Simulation summary

WO2 in P63/mmc; optB88-vdW; wavenumber of the lowest-lying optical phonon at the Brillouin zone centre (negative if imaginary): -51.23 cm^-1
GaAlPSb in P3m1, No. 156, [1-100]–[0001] shear strain: +3.38%; PBEsol; wavenumber of the lowest-lying optical phonon at the Brillouin zone centre (negative if imaginary): 47.98 cm^-1
TiRu2Al in P4/mmm, +2% uniaxial strain along [001]; PBE; wavenumber of the lowest-lying optical phonon at the Brillouin zone centre (negative if imaginary): 147.8 cm^-1
AlB7N6P2 in Pm, No. 6; GFN1-xTB (tight binding); wavenumber of the lowest-lying optical phonon at the Brillouin zone centre (negative if imaginary): -39.43 cm^-1
cesium alanate in Cmc21, No. 36; PET-MAD-S 1.6 (machine-learned potential); wavenumber of the lowest-lying optical phonon at the Brillouin zone centre (negative if imaginary): -344.1 cm^-1
iridium oxide, 2D sheet, biaxially strained in plane by +0.5%; PBEsol; wavenumber of the lowest-lying optical phonon at the Brillouin zone centre (negative if imaginary): 394.7 cm^-1
cerium oxychloride in P4/nmm, No. 129; MACE-MPA-0 (machine-learned potential); wavenumber of the lowest-lying optical phonon at the Brillouin zone centre (negative if imaginary): 102.1 cm^-1
tin dioxide in P42/nmc, No. 137; PBEsol; wavenumber of the lowest-lying optical phonon at the Brillouin zone centre (negative if imaginary): -30.48 cm^-1
corundum-type rhodium(III) oxide, (0001) in-plane biaxial strain of -0.8%; SevenNet-0+D3(BJ) (machine-learned potential); wavenumber of the lowest-lying optical phonon at the Brillouin zone centre (negative if imaginary): 106.5 cm^-1
Mo4S7Se in P3m1, No. 156; SevenNet-l3i5+D3(BJ) (machine-learned potential); wavenumber of the lowest-lying optical phonon at the Brillouin zone centre (negative if imaginary): 13.69 cm^-1
HgTe in F-43m, +0.8% uniaxial strain along [001]; revPBE+D3(BJ); wavenumber of the lowest-lying optical phonon at the Brillouin zone centre (negative if imaginary): 114.6 cm^-1
PdAuSn8 in C222, No. 21; PET-OMat-S (machine-learned potential); wavenumber of the lowest-lying optical phonon at the Brillouin zone centre (negative if imaginary): 33.38 cm^-1
LiBeAs in P4/nmm, No. 129, (110) in-plane biaxial strain of +2.25%; SevenNet-0 (machine-learned potential); wavenumber of the lowest-lying optical phonon at the Brillouin zone centre (negative if imaginary): 70.98 cm^-1
CuHfN2 in P3m1; PET-MAD-S 1.6 (machine-learned potential); wavenumber of the lowest-lying optical phonon at the Brillouin zone centre (negative if imaginary): 103.7 cm^-1
ZrGeTe in P4/nmm, No. 129, -1.2% strain applied along the [001] axis; r²SCAN+rVV10; wavenumber of the lowest-lying optical phonon at the Brillouin zone centre (negative if imaginary): 88.01 cm^-1
wurtzite InP in P63mc, +4.5% shear strain between [11-20] and [1-100]; Vashishta (force field); wavenumber of the lowest-lying optical phonon at the Brillouin zone centre (negative if imaginary): 68.80 cm^-1